Computed values

r2SCAN ΔSCF on r2SCAN+rVV10 geometries predicts that a surface Rh atom (bonded to 9 Rh, and to 2 C of the adsorbate; 0.2 Å above the adsorbate-free surface's top heavy atom) beside reacted Cr(CO)6 (split into C4CrO4 (on Rh) and 2 × CO (on Rh)) on bare Rh(111) (coverage 1.01 per nm²) (remark: its lab check passed, but had no case like this; other products may be lower) has a core-level Rh 3d5/2 binding energy (from the Fermi level, calibrated to one measured line) of 306.85 eV, a core-level Rh 3d5/2 binding-energy shift (relative to the substrate's own line) of -0.37 eV, an initial-state part of the Rh 3d5/2 shift (relative to the substrate's own line) of -0.57 eV and a final-state (screening) part of the Rh 3d5/2 shift (relative to the substrate's own line) of 0.20 eV.